At the HISS level, a monoclinic Ga3 La1 Zn1(0 0 1) slab (No. 11) (5.7 Å thin film) (remark: doubtful) shows a workfunction of 3.69 eV.

At the r²SCAN+rVV10 level, a tetragonal Ge2 N1 Y4(0 0 1) slab (No. 139) (22.6 Å thin film) shows a workfunction of 2.76 eV.

According to r²SCAN+rVV10, a hexagonal Al2 Ni1 Pt1 Ti2(11-20) slab (No. 187) (8.7 Å thin film) has a workfunction of 4.84 eV.

At the DFT-r2SCAN level, the (100) surface of MgLa2 (Cmcm) (3.8 Å film) shows a workfunction of 2.88 eV.

At the DFT-PBEsol level, a tetragonal Nb4 W5(1 0 0) slab (No. 139) (4.8 Å thin film) shows a workfunction of 4.02 eV.

According to rev-vdW-DF2, a trigonal Al3 Rh2(10-10) slab (No. 164) (10.8 Å thin film) has a workfunction of 4.67 eV.

According to DFT-r2SCAN, a trigonal Al4 Fe7 Ga1(10-10) slab (No. 164) (7.0 Å thin film) (remark: doubtful: the cells may differ in a second way, such as a distortion that only some of them made, so their differences needn't come from the stated change) has a workfunction of 4.34 eV.

At the DFT-r2SCAN level, a cubic As1 Mn1 Ru2(1 1 0) slab (No. 225) (4.2 Å thin film) (remark: doubtful) shows a workfunction of 4.33 eV.